- monoclinic Ge3As2P (space group #12): HSE06 theoretical minimum vertical gap between the valence and conduction bands 1.11 eV, theoretical electronic band gap Eg with SOC included 0.98 eV
- monoclinic MoGa31Sb24As8 (space group #8): r2SCAN+rVV10 (remark: the magnetic order is undecided) magnetic moment 0.0 μB per atom